Calculated properties

LDA run on Ca3Ti2O7 (Ruddlesden-Popper), stress-free, space group Cmc21, the ideal Ruddlesden-Popper cell's axes a ≤ b, single domain at 0 K and fixed strain (remark: the same calculation in r2SCAN+rVV10 missed its lab check; the cell is polar, so this may be a frozen ferroelectric's response) finished: lowest principal static dielectric constant = 24.6, intermediate principal static dielectric constant = 72.0, largest principal component of the total (electronic + ionic) static dielectric tensor = 79.1
HSE06-D3(BJ)//r2SCAN+rVV10 run on SnF4(001), reaction Sn* + 4 F* + 3 CH3SH(g) → Sn vacancy + SnF(SCH3)3(g) + 3 HF(g) at a top Sn atom (originally bonded to 6 F), 1.65 nm² surface cell (remark: r2SCAN+rVV10 missed its lab check on which materials etch) finished: energy of the overall reaction per atom removed = 3.12 eV
r2SCAN+rVV10 run on tetragonal Hf0.5Zr0.5O2:Ce (P42/nmc, Ce at 6.25% of cations), film constrained in plane to the (111) net of the polar phase, biaxially strained by -2%, own lowest-energy orientation, alloy modeled by one Hf15Zr15Ce2O64 SQS (remark: the tetragonal cell is distorted, and is tetragonal only on average) finished: mean Bader charge on Ce atoms = 2.42 e, mean Bader charge on Hf atoms = 2.72 e, mean Bader charge on Zr atoms = 2.69 e, mean Bader charge on O atoms = -1.34 e
LAK on r2SCAN geometries run on amorphous InGaZnO4 of low density (5.24 g/cm³), In atom (bonded to 5 O at 2.05 to 2.17 Å), defect-free, quenched sample 7 (remark: such values missed their lab check, which had only other elements; a learned potential made the glass) finished: C_Q(¹¹⁵In) = 203 MHz
r2SCAN molecular dynamics run on Mo(110), with half a layer of O in threefold hollows (2×1), one impact of a neutral 25 eV Ar atom, incident along the normal, aimed at a point 0.1 Å from the highest Mo atom, on a line that passes 1.77 Å from O 1.1 Å above the top and 1.78 Å from O 1.1 Å above the top, slab at 0 K (remark: not checked against measurements; one trajectory, not a mean) finished: Ar kinetic energy after reflection = 8.24 eV, fraction of incident energy retained by the reflected Ar = 32.9 %, θ_out of reflected Ar w.r.t. the surface normal = 40 degrees, deflection angle of the reflected Ar from its incoming direction = 140 degrees
HSE06 run on Al7InN8 (space group Cm), point defect Zn_i, chemically ordered alloy finished: d_min(Zn–N), q = +2 = 1.91 angstrom, d_min(Zn–N), q = 0 = 1.87 angstrom
r2SCAN+rVV10//rev-vdW-DF2 run on the reaction CHNH2* → CNH2* + H* on Si/Ti-terminated C54-TiSi2(131) (axes a < b < c) (remark: not checked against measurements) finished: ΔE_rxn (species adsorbed separately) = 0.26 eV
transition-state theory on r2SCAN+rVV10 run on amorphous Al2O3 film surface with an areal OH density of 7.2/nm², reaction BuNH2 → C4H10N* + H* (by N-H scission; BuNH2 = butylamine), 1.11 nm² surface unit cell, gas-phase pressure of 10 Pa (remark: this method missed its lab check on sticking probabilities; one patch of a glass that a learned potential made; the slab has a lower form; with estimated vibrations) finished: log10 of the first-order pre-exponential factor for reaction of the adsorbed species in s⁻¹ at 250 °C = 12.9, common logarithm of the forward reaction rate coefficient (per second, from the adsorbed state) at 250 °C = 0.1
r2SCAN+rVV10 run on GaN(0001) with three NH2 and one NH3 per four surface Ga atoms (one adsorbate on each), band of the N-H stretch of hydrogen-bonded NH3 bonded to Ga (the 2nd highest in wavenumber of 3 such; 3 modes per cell), cell area 1.0 nm² (remark: the slab has an unscreened polarization field) finished: mean harmonic wavenumber weighted by IR intensity = 3138 cm⁻¹, ν̃_harm with H replaced by ²H = 2314 cm⁻¹
r2SCAN ΔSCF on r2SCAN+rVV10 geometries run on bare Si0.5Ge0.5(100), with buckled dimers (p(2×2)), N atom (in C4H12NSi; bonded to 2 C and Si, and to Si of the surface) of reacted SiMe2(NMe2)2 (split into C4H12NSi (on Ge and Si) and C2H6N (on Si)), coverage 0.82 per nm² (remark: not checked against measurements; one random arrangement of the alloy; other products may be lower) finished: N 1s binding energy shift relative to N bonded to 2 C and one Si in gas-phase SiMe2(NMe2)2 = 1.50 eV, N 1s core-electron binding-energy shift excluding final-state effects, relative to N coordinated by 2 C and Si in gas-phase SiMe₂(NMe₂)₂ = 3.81 eV, screening contribution to ΔBE(N 1s) relative to N bonded to 2 C and Si in gaseous (CH3)2Si[N(CH3)2]2 = -2.31 eV
ωB97M-V//ωB97X-D3(BJ) run on the gas-phase dissociation SiH3I⁺ → SiH2I + H⁺ (remark: not checked against measurements) finished: 0 K dissociation energy = 7.85 eV
RPBE run on W self-diffusion along the Σ5 (310)[001] symmetric tilt grain boundary in bcc W (remark: the same calculation in r2SCAN missed its lab check) finished: W vacancy migration energy along [001] = 1.54 eV, W vacancy migration energy along [1-30] = 1.72 eV, E_m of the W self-interstitial along [001] = 0.12 eV, E_m of the W self-interstitial along [1-30] = 0.73 eV
B2GP-PLYP-D3(BJ)//ωB97X-D3(BJ) run on gas-phase SiH2(NiPr2) fragmentation yielding SiH2 and NiPr2 (remark: not checked against measurements) finished: bond strength (BDE, 0 K) = 3.00 eV
r2SCAN+rVV10 run on one Au atom on free-standing monolayer 1H-MoS2 with two neighbouring empty S columns (remark: this method missed its lab check) finished: E_bind at the most favourable binding site, free-atom reference, positive when bound = 3.56 eV, transition-state energy for penetration relative to the free atom = -1.25 eV, energy of the Au atom at its global minimum site, bulk Au as reference = 0.26 eV, E_f of the penetration transition state (μ_Au = bulk Au) = 2.57 eV, energy of the most strongly bound site measured from the adatom state on the pristine sheet = -2.52 eV, E_TS for penetration vs. adatom on the pristine sheet = -0.21 eV
PBEsol ΔSCF on r2SCAN+rVV10 geometries run on Ru(0001) surface with a 1/4 ML p(2×2) oxygen adlayer in hcp hollow sites, surface O atom (bonded to 3 Ru; level with the surface's top heavy atom; one of 4 alike) finished: O 1s binding energy (referenced to the Fermi level, calibrated to one measured line) = 530.45 eV
r2SCAN+rVV10 run on (Ca, Si)-codoped w-AlN with Ca on 12.5% and Si on 12.5% of cation sites, unstressed, disorder represented by a single Al36Ca6Si6N48 quasirandom cell finished: average volume per cation = 21.89 Å³, unit-cell c/a ratio = 1.595, mean u parameter = 0.3830